Calculated properties

According to r2SCAN+rVV10, CdLi4Ge2Te2Se5 (P1) has an E_form of -0.80 eV/atom. At the DFT-r2SCAN level, Gd10Lu3Sc3O24 (R-3) shows an E_form of -3.74 eV/atom. At the DFT-PBEsol level, Si5O4N4 (Pmc21) shows an E_form of -1.99 eV/atom. At the DFT-r2SCAN level, Zr20Sb12N3Br (P-31m) shows an E_form of -1.00 eV/atom. At the r2SCAN+rVV10 level, V3NbO10 (P-4m2) shows an E_form of -2.52 eV/atom. According to DFT-r2SCAN, Zr8O3N2 (C2/m) has an E_form of -1.93 eV/atom. At the r2SCAN+rVV10 level, In2RbTe4 (C2/m) shows an E_form of -0.62 eV/atom. According to DFT-r2SCAN, AlSc (Pm-3m) has an E_form of -0.44 eV/atom. According to DFT-r2SCAN, Cd2Yb3As2Se2 (R-3m) has an E_form of -1.39 eV/atom. According to DFT-r2SCAN, Cs2La6Ge5Se7 (P-62m) has an E_form of -1.46 eV/atom. At the DFT-r2SCAN level, PbNbF6 (R-3m) shows an E_form of -2.97 eV/atom. At the r2SCAN+rVV10 level, InTa7Te2 (P4/mmm) shows an E_form of -0.11 eV/atom.